Within MACE-MPA-0 (machine-learned potential), Ga replacing Co in CoNiSi₄ (P4/mmm) (sublattice concentration 1/4) is found to have a substitution energy of 3.54 eV.

As replacing S in 2H-MoS₂ (P6₃/mmc) (+0.75% biaxial strain in the (0001) plane, 1/16 doping) was studied in optB88-vdW (remark: doubtful: it includes the strain energy of another functional's geometry), where its substitution energy equals 2.29 eV.

Within GGA-PBE, Pb replacing Li in Li₂CuP (P6₃/mmc) (sublattice concentration 1/16) is found to have a substitution energy of 2.94 eV.

Within GGA-PBEsol, As replacing Te in InTe (P6₃/mmc) (sublattice concentration 1/16) (remark: doubtful: it includes the strain energy of another functional's geometry) is found to have a substitution energy of 0.86 eV.

B substituting for Si (site 3 of 5) in Ge3Si5 (P3m1) (1 in 20) was studied in r²SCAN+rVV10 (remark: doubtful: it includes the strain energy of another functional's geometry), where its substitution energy equals 0.87 eV.

Hg substituting for Al (site 1 of 2) in rhombohedral Al4C3 (R-3m) (1 in 16) was studied in PET-OMat-S (machine-learned potential), where its substitution energy equals 5.30 eV.

Within GGA-PBEsol, Fe substituting for V in TaV4Mo (F-43m) (1 in 16) is found to have a substitution energy of -0.50 eV.

Within revTPSS, P replacing Si (next to 4 Si) in ordered Sn₀.₁₂₅Si₀.₈₇₅ (P-43m) (sublattice concentration 1/28) (remark: doubtful: it includes the strain energy of another functional's geometry) is found to have a substitution energy of 0.38 eV.